Simulation summary

According to LAK on r²SCAN geometries, a Ga atom (bonded to 5 O at 1.82 to 2.12 Å) in a-InGaZnO₄ cooled at a rate of 270 × 10¹² K/s (quenched, defect-free, sample ID 3) (remark: such values missed their lab check; a learned potential made the glass; the sign means little, as η is near 1) has a C_Q(⁷¹Ga) of 24.2 MHz.